Computed values

## La8PdAg2 in C2/m
r²SCAN results
optical dielectric constant (real part, 633 nm): -13
imaginary part of the relative permittivity at 633 nm: 21

## GaHfNi₂ in P6₃/mmc
r²SCAN results
optical dielectric constant (real part, 633 nm): 2.7
imaginary part of the relative permittivity at 633 nm: 11

## BiSr in P4/mmm
r²SCAN+rVV10 results
optical dielectric constant (real part, 633 nm): 0.93
imaginary part of the relative permittivity at 633 nm: 6.5

## Al₄Au₅Ag in Immm
r²SCAN results
optical dielectric constant (real part, 633 nm): -12
imaginary part of the relative permittivity at 633 nm: 24

## Sn₂Ru₂LaCa in P4mm
r²SCAN results
optical dielectric constant (real part, 633 nm): 1.9
imaginary part of the relative permittivity at 633 nm: 17

## GaCo₂MnC in P4/mmm
r²SCAN results
optical dielectric constant (real part, 633 nm): 7.3
imaginary part of the relative permittivity at 633 nm: 19

## Nb4Ru4Ir5 in I4/m
r²SCAN results
optical dielectric constant (real part, 633 nm): 5.4
imaginary part of the relative permittivity at 633 nm: 42

## BiTi₈ in I4/mmm
r²SCAN results
optical dielectric constant (real part, 633 nm): -1.7
imaginary part of the relative permittivity at 633 nm: 20

## SnZn₂Ag₈ in C2/m
r²SCAN results
optical dielectric constant (real part, 633 nm): -15
imaginary part of the relative permittivity at 633 nm: 19

## Pt₈LaCaB₂ in P6/mmm
r²SCAN results
optical dielectric constant (real part, 633 nm): -3.3
imaginary part of the relative permittivity at 633 nm: 21

## CuNbSc in P4/nmm
r²SCAN results
optical dielectric constant (real part, 633 nm): 0.91
imaginary part of the relative permittivity at 633 nm: 23

## AgCa₂Si₃ in Fmmm
r²SCAN results
optical dielectric constant (real part, 633 nm): 14
imaginary part of the relative permittivity at 633 nm: 12

## Pt₂Co in Immm
r²SCAN results
optical dielectric constant (real part, 633 nm): -17
imaginary part of the relative permittivity at 633 nm: 28

## Mn2RhPt in P4/mmm
r²SCAN results
optical dielectric constant (real part, 633 nm): 15
imaginary part of the relative permittivity at 633 nm: 42

## Zn₃NaRb₄F₁₂ in Im3̄m
r²SCAN results
optical dielectric constant (real part, 633 nm): 1.9
imaginary part of the relative permittivity at 633 nm: 0.13

## Al₃Nb₁₂Ta in Pmmm
r²SCAN results
optical dielectric constant (real part, 633 nm): -5.9
imaginary part of the relative permittivity at 633 nm: 28

## ZrZn2Sn in P4/mmm
r²SCAN results
optical dielectric constant (real part, 633 nm): 8.6
imaginary part of the relative permittivity at 633 nm: 22

## Mn₄WSc in F4̄3m
r²SCAN results
optical dielectric constant (real part, 633 nm): 4.8
imaginary part of the relative permittivity at 633 nm: 26

## CaScGa2Al2 in P-3m1
r²SCAN results
optical dielectric constant (real part, 633 nm): -0.53
imaginary part of the relative permittivity at 633 nm: 19

## Rh₉Y₃B₂As in P3̄m1
r²SCAN results
optical dielectric constant (real part, 633 nm): 1.2
imaginary part of the relative permittivity at 633 nm: 29

## SnMg₂Sc in P4/mmm
r²SCAN results
optical dielectric constant (real part, 633 nm): 6.5
imaginary part of the relative permittivity at 633 nm: 17

## TaTi₂C₃ in Pnma
r²SCAN results
optical dielectric constant (real part, 633 nm): 8.6
imaginary part of the relative permittivity at 633 nm: 8.8

## Cu3SiS4 in Pmn21
r²SCAN results
optical dielectric constant (real part, 633 nm): 4.6
imaginary part of the relative permittivity at 633 nm: 0.61

## ZnNi₃Sc₃ in Cmcm
r²SCAN results
optical dielectric constant (real part, 633 nm): -1.5
imaginary part of the relative permittivity at 633 nm: 19

## B2 AuY
r²SCAN results
optical dielectric constant (real part, 633 nm): -3.1
imaginary part of the relative permittivity at 633 nm: 6.0

## Ga₇Cu₂Ca₃ in R3̄m
r²SCAN results
optical dielectric constant (real part, 633 nm): -11
imaginary part of the relative permittivity at 633 nm: 20

## ZnPdPr in P6̄2m
r²SCAN results
optical dielectric constant (real part, 633 nm): -4.4
imaginary part of the relative permittivity at 633 nm: 17

## PtTe₂Br in C2/m
r²SCAN+rVV10 results
optical dielectric constant (real part, 633 nm): 11
imaginary part of the relative permittivity at 633 nm: 17

## Ga₃Pd₂RhSc₃ in P6̄2m
r²SCAN results
optical dielectric constant (real part, 633 nm): 3.9
imaginary part of the relative permittivity at 633 nm: 20

## Sn₂GaSc in P4/mmm
r²SCAN results
optical dielectric constant (real part, 633 nm): -18
imaginary part of the relative permittivity at 633 nm: 26

## Sn₃ZnMg₄ in P4/mmm
r²SCAN results
optical dielectric constant (real part, 633 nm): -23
imaginary part of the relative permittivity at 633 nm: 21

## FeMn in P3̄m1
r²SCAN results
optical dielectric constant (real part, 633 nm): -2.5
imaginary part of the relative permittivity at 633 nm: 22